First-principles data

When Mn migration by the vacancy mechanism in fcc Ir (space group Fm-3m) (path: the lowest for long-range travel, on Ir's site, paired with a vacancy of Ir) is calculated with r2SCAN (remark: a rival form or path lies close; the same calculation in PBEsol missed its lab check), the volume of migration, defined as +∂E_m/∂p is 2.3 Å³, the rate of change of the diffusion barrier with equibiaxial tensile strain in the (111) plane, lowest value over orientations is -140 meV/%, the strain derivative of the migration barrier for biaxial strain in the (111) plane (tensile positive), maximum over orientations is -49 meV/%, the minimum strain derivative of the migration barrier over orientations, uniaxial stress along [100] (tensile strain positive) is -153 meV/% and the max. dE_m/dε over orientations (uniaxial stress ∥ [100], tensile ε > 0) is 40 meV/%.
We ran dielectric-dependent range-separated hybrid r2SCAN on Si_Mo defect in a free-standing 2H-MoTe2 monolayer (remark: such values missed their lab check) and found that its double donor level (+/2+) above E_v is -0.22 eV, its double donor level (+/2+) below E_c is 2.12 eV, its vacuum-referenced (+2/+1) charge transition level is -5.62 eV, its donor level (0/+) above E_v is 0.44 eV, its donor ionization energy (0/+) is 1.46 eV and its vacuum-referenced (+1/0) charge transition level is -4.95 eV.
When Cd at an interstitial site in diamond cubic silicon (space group Fd-3m) (charge +1, spin 1/2, about Td symmetry, nucleus: Si with 4 Si at 2.35 to 2.36 Å, 4.72 Å from the atom with the most spin, mean of 4 alike) is calculated with HSE06 (remark: this charge is never the stable one; probably depends on the cell's size), the spin density integrated over the atom's Voronoi cell is 0.003 electrons and the l = 0 projected spin population in the atom's PAW sphere is 0.002 electrons.
When Na replacing In in ZnInGaO4 (indium gallium zinc oxide) (space group R3m) (ordered approximant, 1e20 defects/cc, each with charge -2, excl. free-carrier scattering, directional avg.) is calculated with r2SCAN + T-matrix and Boltzmann transport (remark: this method missed its lab check on dopants that give free carriers; the defect's scattering is probably a little low; the change in the bonds probably reaches beyond the atoms calculated; the real, disordered material conducts heat much less well), the lattice thermal conductivity κ_L at 300 K for a boundary mean free path of 20 nm is 5.12 W m⁻¹ K⁻¹, the lattice thermal conductivity κ_L at 300 K for a boundary mean free path of 100 nm is 8.80 W m⁻¹ K⁻¹ and the lattice thermal conductivity κ_L at 300 K for a boundary mean free path of 1000 nm is 14.7 W m⁻¹ K⁻¹.
When breakdown of Al(C2H5)Br already adsorbed on Al/Sc-terminated Al3Sc(111) into AlBr* and C2H5* is calculated with optB88-vdW//rev-vdW-DF2 (remark: this method puts whole depositions too far uphill), the reaction energy relative to isolated adsorbed species, without coadsorbate interactions is 0.38 eV.
When the reaction Mo(CO)6 → Mo(CO)5* + CO at a full inhibitor layer of benzotriazole (bound by benzotriazole + OH* → C6H4N3* + H2O; 2.1 per nm²) on amorphous SiO2 with 4.1×10¹⁴ OH/cm² (1.45 nm² surface unit cell, gas-phase pressure of 10 Pa) is calculated with transition-state theory on optB88-vdW//r2SCAN+rVV10 (remark: not checked against measurements; one patch of a glass that a learned potential made; the slab has a lower form; with estimated vibrations), the Arrhenius activation energy for reaction from the adsorbed state (250 °C) is 1.42 eV, the log10[k(250 °C)/s⁻¹] for the adsorbed precursor state reacting is -1.5, the lg(k_rev/s⁻¹), T = 250 °C is 7.6, the Arrhenius activation energy for product desorption into the gas phase at 250 °C is 0.20 eV, the log10 k in s⁻¹ for the product desorption step at 250 °C is 11.6 and the log10 γ (γ = reaction probability per collision) at 250 °C is -10.0.
We ran r2SCAN+rVV10 on a free-standing (0001) film of 3 cation layers cut from wurtzite (P63mc) ZnO (2×2 cell, with 2 × (F⁻ added on the positive face and H⁺ added on the negative face) per 36 Å² cell) (remark: not checked against measurements) and found that its average bond length d_avg in cation layer 1 counted from the face on the positive side of the polarization is 2.020 Å, its average bond length d_avg in cation layer 2 counted from the face on the positive side of the polarization is 1.975 Å and its average bond length d_avg in cation layer 3 counted from the face on the positive side of the polarization is 1.956 Å.
When an O atom (bonded to 3 Ga; 3.74 Å from the defect) at an O vacancy (charge +2; the missing O was bonded to 3 Ga; nearest metals Ga at 1.9 Å, Ga at 2.1 Å, Ga at 2.3 Å, Ga at 3.0 Å and Ga at 3.1 Å) in Ga2O3 in the amorphous state is calculated with LAK on r2SCAN geometries (remark: such values missed their lab check; a learned potential made the glass; includes a lasting rearrangement of the glass), the ¹⁷O quadrupolar coupling constant C_Q is 5.03 MHz.